| compound | symmetry | method | formation energy [eV/atom] |
|---|---|---|---|
| LiAgSiS3 | P21/c | r²SCAN+rVV10 | -0.79 |
| monoclinic Mg31SnTe24S8 | Cm | HSEsol | -1.09 |
| monoclinic CsAgHfS3 | P2_1/m | HSE06 hybrid DFT | -1.33 |
| Al3SbTe3 | P63mc | r²SCAN+rVV10 | -0.40 |
| tetragonal Cd15PbGe8Si8P32 | P-4 | HSE06 hybrid DFT | -0.19 |
| orthorhombic Na2Ba9Sn3O4 | Cmmm | r²SCAN+rVV10 | -1.62 |
| cubic MnCo | Pm-3m | r2SCAN meta-GGA | -0.12 |
| orthorhombic LuMg2 | Cmcm | r2SCAN meta-GGA | -0.02 |
| cubic VCoGa2 | Fm-3m | r²SCAN+rVV10 | -0.19 |
| cubic Ru2TaIn | Fm-3m | r²SCAN+rVV10 | -0.44 |
| monoclinic LuPaO4 | C2/m | r2SCAN meta-GGA | -3.97 |
| tetragonal Li4MgGa2SnO8 | P4_3 | r2SCAN meta-GGA | -2.21 |
| triclinic CdIn10SnTe12Se6 | P1 | r²SCAN+rVV10 | -0.46 |
| monoclinic Hf9Hg5C8 | C2/m | r2SCAN meta-GGA | -0.82 |
| monoclinic GdAg16In15Se16S16 | P2 | r²SCAN+rVV10 | -0.57 |
| rhombohedral Sr3Te2Br2 | R-3m | r²SCAN+rVV10 | -2.17 |
| hexagonal CsMo20Sb8P16 | P-6m2 | DFT (PBEsol) | -0.55 |
| hexagonal Ti2MoB4C | P-6m2 | r2SCAN meta-GGA | -0.85 |
| tetragonal Ti5Re3Cd2 | P4mm | r²SCAN+rVV10 | -0.30 |
| MgMnW3N5 | R3m | r2SCAN meta-GGA | -0.71 |
| monoclinic Be4ZrN4 | P2/c | r2SCAN meta-GGA | -1.23 |
| CaTh(BO3)2 | R-3 | r2SCAN meta-GGA | -3.26 |
| tetragonal Na3Ga3SiSe8 | P422 | r²SCAN+rVV10 | -0.92 |
| Nb3SiC | Cmcm | r2SCAN meta-GGA | -0.71 |
| orthorhombic SrCaHf2O6 | Pmc2_1 | r²SCAN+rVV10 | -3.70 |
| hexagonal BePo | P6_3mc | r²SCAN+rVV10 | -0.11 |
| rhombohedral Ir2Nb4N3 | R3m | r2SCAN meta-GGA | -0.95 |
| Ag23PbTcSb7O32 | C2 | r2SCAN meta-GGA | -0.79 |
| Zn3PbSn2P6 | Fdd2 | r²SCAN+rVV10 | -0.20 |
| orthorhombic HfZrO4 | Pban | HSE06 hybrid DFT | -3.58 |
| ZrBe2C2 | P-3m1 | r2SCAN meta-GGA | -0.50 |
| cubic Sr3Mg3Sb4 | I-43d | r2SCAN meta-GGA | -0.76 |